Simulation summary

Calculations on cubic WN in Pm3̄m, cubic (-2% (001) biaxial strain) with DFT (LDA) yield a D(E) averaged from about 0.2 eV below to about 0.2 eV above E_F of 0.287 states/eV per atom, an E(ε) − E(0) of 31.22 meV/atom and an average in-plane stress (tensile positive) of -22.91 GPa.

Calculations on trigonal Sn₂AgIn₂ in P3̄m1, trigonal with AM05 yield a D(E) averaged from about 0.2 eV below to about 0.2 eV above E_F of 0.389 states/eV per atom.

With DFT-PBEsol, we obtain for CaLaZr2O6 in R32 (on the lattice of CaLaTi2O6) a D(E) averaged from about 0.2 eV below to about 0.2 eV above E_F of 0.364 states/eV per atom.

Calculations on ScZrRu2 in P4/mmm with hybrid DFT (HSE06) yield a D(E) averaged from about 0.2 eV below to about 0.2 eV above E_F of 0.295 states/eV per atom, an average electron speed at the Fermi level of 8.156 10⁵ m/s, an arithmetic mean of the Voigt and Reuss shear moduli of 92.08 GPa, a VRH-averaged elastic modulus E of 235.6 GPa, an elastic constant C11 of 357.9 GPa and an elastic constant C12 of 94.59 GPa.

Calculations on HfTiBS in P-3m1 with DFT-PBEsol yield a D(E) averaged from about 0.2 eV below to about 0.2 eV above E_F of 0.484 states/eV per atom, an arithmetic mean of the Voigt and Reuss shear moduli of 117.5 GPa, a VRH-averaged elastic modulus E of 283.5 GPa, an elastic constant C11 of 288.3 GPa, an elastic constant C12 of 89.52 GPa and an elastic constant C13 of 94.12 GPa.

Calculations on anti-CdCl2-type Y₂C with hybrid DFT (HSE06) yield a D(E) averaged from about 0.2 eV below to about 0.2 eV above E_F of 0.463 states/eV per atom and an average electron speed at the Fermi level of 3.971 10⁵ m/s.

With hybrid DFT (HSE06), we obtain for monoclinic ZnCuAg₂ in C2/m, monoclinic a D(E) averaged from about 0.2 eV below to about 0.2 eV above E_F of 0.212 states/eV per atom and an average electron speed at the Fermi level of 13.68 10⁵ m/s.

With TM, we obtain for orthorhombic ZnPd₄La in Cmmm, orthorhombic (-4.5% (100) biaxial strain) a D(E) averaged from about 0.2 eV below to about 0.2 eV above E_F of 0.372 states/eV per atom, an E(ε) − E(0) of 57.50 meV/atom and an average in-plane stress (tensile positive) of -11.50 GPa.

With DFT-PBEsol, we obtain for hexagonal ordered W₀.₄Mo₀.₆C in P6̄m2, hexagonal a D(E) averaged from about 0.2 eV below to about 0.2 eV above E_F of 0.193 states/eV per atom, an arithmetic mean of the Voigt and Reuss shear moduli of 279.7 GPa, a VRH-averaged elastic modulus E of 676.3 GPa, an elastic constant C11 of 699.1 GPa, an elastic constant C12 of 218.7 GPa and an elastic constant C13 of 183.5 GPa.

With hybrid DFT (HSE06), we obtain for orthorhombic Pt₃AlTa in Cmcm, orthorhombic (fixed TaAlRu₃ cell) a D(E) averaged from about 0.2 eV below to about 0.2 eV above E_F of 0.312 states/eV per atom.

Calculations on TiAgZnCd in P4mm (on the lattice of TiAgZnIn) with DFT (LDA) yield a D(E) averaged from about 0.2 eV below to about 0.2 eV above E_F of 0.775 states/eV per atom and an average electron speed at the Fermi level of 3.831 10⁵ m/s.

With r2SCAN+D3(BJ), we obtain for tetragonal ZnPt₂Au in I4̄m2, tetragonal (-2% (001) biaxial strain) a D(E) averaged from about 0.2 eV below to about 0.2 eV above E_F of 0.599 states/eV per atom, an average electron speed at the Fermi level of 4.410 10⁵ m/s, an E(ε) − E(0) of 5.878 meV/atom and an average in-plane stress (tensile positive) of -3.371 GPa.

With r2SCAN+SOC, we obtain for TaTiSi in I4/mmm a D(E) averaged from about 0.2 eV below to about 0.2 eV above E_F of 0.548 states/eV per atom.

With hybrid DFT (HSE06), we obtain for tetragonal Ru₃Ti₅ in P4/mmm, tetragonal a D(E) averaged from about 0.2 eV below to about 0.2 eV above E_F of 0.501 states/eV per atom.

With hybrid DFT (HSE06), we obtain for orthorhombic Ru₂Ni₂SrBaGe₄ in C222, orthorhombic (fixed BaCaNi₂Ru₂Ge₄ cell) a D(E) averaged from about 0.2 eV below to about 0.2 eV above E_F of 0.267 states/eV per atom.

Calculations on hexagonal InZrTi in P6₃/mmc, hexagonal with hybrid DFT (HSE06) yield a D(E) averaged from about 0.2 eV below to about 0.2 eV above E_F of 0.853 states/eV per atom, an arithmetic mean of the Voigt and Reuss shear moduli of 58.93 GPa, a VRH-averaged elastic modulus E of 150.1 GPa, an elastic constant C11 of 194.3 GPa, an elastic constant C12 of 101.4 GPa and an elastic constant C13 of 54.32 GPa.